r2SCAN+rVV10 run on hexagonal Mg(0001)/413 MAX phase AlTi4N3(0001) interface finished: work of interfacial separation = 2.70 J/m², shortest nearest-neighbour distance across the interface = 2.77 Å, work function of Mg minus that of AlTi4N3 = -1.04 eV
r2SCAN+rVV10 run on rock-salt KI(110)/cubic In2O3(110) interface finished: work of interfacial separation = 0.592 J/m², shortest nearest-neighbour distance across the interface = 2.74 Å, interfacial dipole shift = -0.564 eV
r2SCAN+rVV10 run on monoclinic NbSb2(20-1)/orthorhombic TiSi(110) interface finished: work of interfacial separation = 1.69 J/m², shortest nearest-neighbour distance across the interface = 2.60 Å, work function of NbSb2 minus that of TiSi = 0.687 eV
r2SCAN+rVV10 run on orthorhombic Ru2Si(001)/tetragonal ZrAl3(001) interface finished: work of interfacial separation = 3.75 J/m², shortest nearest-neighbour distance across the interface = 2.36 Å, work function of Ru2Si minus that of ZrAl3 = 0.416 eV
r2SCAN+rVV10 run on tetragonal Sn(100)/orthorhombic ScGe2(010) interface finished: work of interfacial separation = 1.57 J/m², shortest nearest-neighbour distance across the interface = 2.71 Å, work function of Sn minus that of ScGe2 = -1.05 eV
r2SCAN+rVV10 run on D022 NbGa3(112)/perovskite LaRhO3(110) interface (remark: this method failed a lab check: work of separation) finished: work of interfacial separation = 2.59 J/m²
r2SCAN+rVV10 run on hexagonal perovskite Ba5Ta4O15(0001)/hexagonal MoSe2(0001) interface finished: work of interfacial separation = 0.383 J/m², shortest nearest-neighbour distance across the interface = 3.47 Å, interfacial dipole shift = -0.419 eV
r2SCAN+rVV10 run on hexagonal GaN(11-20)/tetragonal InGaP2(112) [zincblende (110)] interface finished: work of interfacial separation = 1.26 J/m², shortest nearest-neighbour distance across the interface = 1.78 Å, interfacial dipole shift = -0.237 eV